The initial uptake of RuO4 after the inhibitor 1,3-dimethylimidazol-2-ylidene (100 Pa; a full layer wherever it stays) on clean ruthenium (0001) versus OH-terminated amorphous SiO₂ (4.1 OH/nm²) (precursor pressure at the surface 10 Pa) was studied in transition-state theory on rev-vdW-DF2//r2SCAN+rVV10 (no better than guessing on published processes) (remark: this method missed its lab check on sticking probabilities; first steps on ideal surfaces, not a film's selectivity; one patch of a glass that a learned potential made; the limits are for a further step that takes 1 s or no time; the slab has a lower form; this approach missed its lab check on selectivity; uptake on Ru(0001) may be too high; uptake on SiO2 may be too high), where its lower limit of log10 of the uptake rate on Ru(0001) over that on SiO2 (350 °C) equals 9.6 and its upper limit of log10 of the uptake rate on Ru(0001) over that on SiO2 (350 °C) equals 21.9.